First-principles data

BaCuGa2 in Cmcm, (001) surface, 3.5 Å film; EV93; N(E) within ~0.2 eV of E_F 0.945 states/eV per atom
AlB2-type YB2; HSE06; N(E) within ~0.2 eV of E_F 0.236 states/eV per atom; average Fermi velocity 7.376 10⁵ m/s
La2AuCu in Pmn21, (100) surface, 9.3 Å film; LDA (remark: doubtful); N(E) within ~0.2 eV of E_F 0.988 states/eV per atom
YPtZnAl2 in I4mm, (100) surface, 10.2 Å film; HSE06; N(E) within ~0.2 eV of E_F 0.516 states/eV per atom
(10-10) Al3PtTa2 surface in P6_3/mmc, film 8.9 angstroms in thickness; r²SCAN; N(E) within ~0.2 eV of E_F 0.591 states/eV per atom
CoMoNb2 in Fm-3m; HISS; N(E) within ~0.2 eV of E_F 0.484 states/eV per atom; spin polarisation of the electronic states near the Fermi level 42.98 %; maximum atom-resolved spin moment 1.834 μB
(010) TiZr2N2 surface in C2/m, film 6.9 angstroms in thickness; HISS; N(E) within ~0.2 eV of E_F 0.326 states/eV per atom
(110) CuCo2Nb surface in Fm-3m, film 8.2 angstroms in thickness; HSE06; N(E) within ~0.2 eV of E_F 0.511 states/eV per atom
Pt2Ag3 in P42/m, (001) surface, 8.0 Å film; r²SCAN; N(E) within ~0.2 eV of E_F 0.708 states/eV per atom
(110) Pd2Pt2Co surface in I4/mmm, film 7.6 angstroms in thickness; PBEsol; N(E) within ~0.2 eV of E_F 1.274 states/eV per atom; spin polarisation of the electronic states near the Fermi level -22.23 %; maximum atom-resolved spin moment 2.055 μB
(111) Al2Sc6O surface in Fm-3m, film 20.2 angstroms in thickness; LDA; N(E) within ~0.2 eV of E_F 1.104 states/eV per atom
Si2Te3 in P-31m, sheet, 3 layers; LDA; N(E) within ~0.2 eV of E_F 0.351 states/eV per atom